Compound & Symmetry & System & Method & Relative change in the (0001) interplanar spacing [%] \\
\hline
Pb6S5Se & P-3m1 & -1.2% biaxial strain in the (0001) plane & PBE & 1.194 \\
corundum-type indium oxide & - & biaxial ε$_{∥}$ = +1%, (0001) plane & PBEsol & -1.070 \\
ordered W$_{0.5}$Mo$_{0.5}$Te$_{2}$ & P$\bar{3}$m1, no. 164 & biaxial ε$_{∥}$ = -1.6%, (0001) plane & rev-vdW-DF2 & 0.822 \\
Rh$_{3}$Si$_{2}$ & P$\bar{3}$m1, no. 164 & biaxial ε$_{∥}$ = +2%, (0001) plane & r2SCAN & -2.121 \\